Computed values

bare TiN(100) slab, reaction [C6H6N]* + ZrCp(NMe2)3 → NMe2* + [C6H6N]Zr(C5H5)(NMe2)2 (ZrCp(NMe2)3 = (cyclopentadienyl)tris(dimethylamido)zirconium) at a full inhibitor layer of aniline (bound by aniline → C6H6N* + ½ H2; 4.5 per nm²), in-plane cell area 1.78 nm²
functional: r2SCAN+rVV10
remark: not checked against measurements; from a constrained structure, not a true saddle; its electronic state is in doubt
activation barrier (from the adsorbed state): 5.42 eV

bare Ru(0001) slab, reaction HfCp2Me2 → Hf(C5H5)Me2* + C5H5* (HfCp2Me2 = bis(cyclopentadienyl)dimethylhafnium) at a full inhibitor layer of butanethiol (bound by BuSH → C4H9S* + ½ H2; 5.7 per nm²), in-plane cell area 1.57 nm²
functional: optB88-vdW//r2SCAN+rVV10
remark: not checked against measurements; a surface atom is drawn up, over an unknown barrier; from a constrained structure, not a true saddle
transition-state energy (relative to the separated reactants): 5.66 eV
activation barrier (from the adsorbed state): 6.39 eV

bare W(110) slab, WF6 adsorbed on a full inhibitor layer of butanethiol (bound by BuSH → C4H9S* + ½ H2; 6.1 per nm²), in-plane cell area 1.48 nm²
functional: transition-state theory on rev-vdW-DF2//r2SCAN+rVV10
remark: not checked against measurements; the adsorbed precursor is ionized, so this holds only at about one per cell; with estimated vibrations
Arrhenius activation energy of molecular desorption (400 °C): 0.63 eV
log10 of the rate constant of molecular desorption in s⁻¹ (250 °C): 9.3
log10 of the rate constant of molecular desorption in s⁻¹ (400 °C): 10.7
log10 of the rate constant of molecular desorption in s⁻¹ (550 °C): 11.6

α-cristobalite SiO2(101) surface with 4.9 OCH3 groups per nm², reaction OMe* + HfCl4 → Cl* + HfCl3(OMe), in-plane cell area 1.63 nm²
functional: ωB97M-V//r2SCAN+rVV10
remark: not checked against measurements
reaction energy (from the separated reactants to the adsorbed products): -0.02 eV
reaction energy (from the separated reactants to the separated products): 0.38 eV
desorption energy of the gaseous product: 0.40 eV

bare Cu(111) slab, reaction Ta(NtBu)(NMe2)3 → C10H26N4Ta* + H* (by C-H scission; Ta(NtBu)(NMe2)3 = (tert-butylimido)tris(dimethylamido)tantalum) at a full inhibitor layer of butanethiol (bound by BuSH → C4H9S* + ½ H2; 6.1 per nm²), in-plane cell area 1.48 nm²
functional: optB88-vdW//r2SCAN+rVV10
remark: not checked against measurements; a surface atom is drawn up, over an unknown barrier; from a constrained structure, not a true saddle
transition-state energy (relative to the separated reactants): 2.97 eV
activation barrier (from the adsorbed state): 3.78 eV
shift of the transition-state energy by the inhibitor (inhibited less uninhibited surface, each at its best site): 3.58 eV

bare Mo(110) slab, reaction MoCl5 → MoCl4* + Cl* at a full inhibitor layer of butyltrihydroxysilane (bound by Si(nBu)(OH)3 → SiC4H11O3* + ½ H2; 5.2 per nm²), in-plane cell area 1.54 nm²
functional: optB88-vdW//r2SCAN+rVV10
remark: not checked against measurements; includes a rearrangement of the surface; other bonds change too; the inhibitors move aside, over an unknown barrier; the reference layer relaxed to a lower form
reaction energy (from the separated reactants to the adsorbed products): 0.63 eV

a-HfO2 with a surface OH coverage of 6.7 per nm², reaction FC6H4NH2* → FC6H4NH2 at a full inhibitor layer of FC6H4NH2 (bound by FC6H4NH2 + OH* → C6H5NF* + H2O; 3.3 per nm²), in-plane cell area 1.19 nm²
functional: transition-state theory on optB88-vdW//r2SCAN+rVV10
remark: r2SCAN+rVV10 missed its lab check on layers' densities and losses; one patch of a glass that a learned potential made; the saddle may be that of another motion
log10 of the net rate per site in s⁻¹, ignoring competing reactions (150 °C): 2.8
log10 of the net rate per site in s⁻¹, ignoring competing reactions (250 °C): 5.7
log10 of the net rate per site in s⁻¹, ignoring competing reactions (350 °C): 7.6
log10 of the net rate per site in s⁻¹, ignoring competing reactions (450 °C): 9.0

disordered RuO2 layer on Ru(0001), with 3.8 OH per nm² (a model of ruthenium's native oxide), reaction O-H* + Ru(tmm)(CO)3 → O-Ru(CO)3(tmm·H)* (Ru(tmm)(CO)3 = tricarbonyl(trimethylenemethane)ruthenium) at a full inhibitor layer of acetylacetone (enol) (bound by Hacac + OH* → C5H7O2* + H2O; 2.5 per nm²), less one molecule per cell,, 1.57 nm² cell, gas at 10 Pa
functional: transition-state theory on optB88-vdW//r2SCAN+rVV10
remark: not checked against measurements; from a constrained structure, not a true saddle; its electronic state is in doubt; one patch of a glass that a learned potential made; the product can fall back, so it assumes a further step that takes 1 s; the true top may be higher; with estimated vibrations
log10 of the net rate per site in s⁻¹, ignoring competing reactions (150 °C): -5.4
log10 of the net rate per site in s⁻¹, ignoring competing reactions (250 °C): -7.1
log10 of the net rate per site in s⁻¹, ignoring competing reactions (350 °C): -8.2

wurtzite CoO(0001) with 5.7 bridging OH per nm² (a model of cobalt's native oxide), reaction RuCpEt(CO)2 → C9H9O2Ru* + H* (by C-H scission; RuCpEt(CO)2 = dicarbonyl(cyclopentadienyl)(ethyl)ruthenium), 1.40 nm² cell, gas at 10 Pa
functional: transition-state theory on optB88-vdW//r2SCAN+rVV10
remark: r2SCAN+rVV10 missed its lab check on sticking probabilities; a by-product's leaving isn't counted; a lower path may exist; the product can fall back, so it assumes a further step that takes 1 s; this method nearly closes the oxide's gap; with estimated vibrations
log10 of the net rate per site in s⁻¹, ignoring competing reactions (150 °C): -8.3
log10 of the net rate per site in s⁻¹, ignoring competing reactions (250 °C): -9.6
log10 of the net rate per site in s⁻¹, ignoring competing reactions (350 °C): -10.4
log10 of the net rate per site in s⁻¹, ignoring competing reactions (450 °C): -11.0

amorphous Al2O3 with 7.2 F per nm², reaction F* + HfCl4 → Cl* + HfFCl3 at a full inhibitor layer of (dimethylamino)trimethylsilane (bound by SiMe3(NMe2) → SiMe3(NMe2)*; 0.9 per nm²), 1.11 nm² cell, gas at 10 Pa
functional: transition-state theory on rev-vdW-DF2//r2SCAN+rVV10
remark: not checked against measurements; from a constrained structure, not a true saddle; one patch of a glass that a learned potential made; the slab has a lower form; with estimated vibrations
Arrhenius activation energy of the reaction from the adsorbed state (250 °C): 0.69 eV
log10 of the rate constant of the reaction from the adsorbed state in s⁻¹ (250 °C): 6.5
log10 of the reverse rate constant in s⁻¹ (250 °C): 6.6
log10 of the reaction probability per collision (250 °C): -0.9

(2×1)-reconstructed Si(100) with each dimer capped by one OH and one H (OH groups all on the same side of the row), reaction O-H* + HfCl4 → O-HfCl3* + HCl at a full inhibitor layer of (dimethylamino)trimethylsilane (bound by SiMe3(NMe2) + H* → SiC3H9* + C2H7N; 3.4 per nm²), less one molecule per cell,, in-plane cell area 1.18 nm²
functional: r2SCAN+rVV10
remark: not checked against measurements
reaction energy (from the separated reactants to the separated products): -0.41 eV

amorphous WO3 with an OH density of 4.1 nm⁻², as a model of native W oxide, MoO2Cl2 adsorbed on a full inhibitor layer of butylphosphonic acid (bound by BuPO3H2 + OH* → PC4H10O3* + H2O; 1.4 per nm²), in-plane cell area 1.46 nm²
functional: ωB97M-V//r2SCAN+rVV10
remark: not checked against measurements; includes a rearrangement of the surface; one patch of a glass that a learned potential made
molecular adsorption energy (negative if bound): -0.70 eV

rutile SnO2(110), hydroxylated (terminal OH: 4.7 nm⁻², bridging OH: 4.7 nm⁻²), reaction O-H* + MoCl5 → O-MoCl4* + HCl, in-plane cell area 1.29 nm²
functional: HSE06-D3(BJ)//r2SCAN+rVV10
remark: r2SCAN+rVV10 missed its lab check on barriers; other bonds change too; sensitive to the slab's thickness; the saddle may be that of another motion
transition-state energy (relative to the separated reactants): -1.52 eV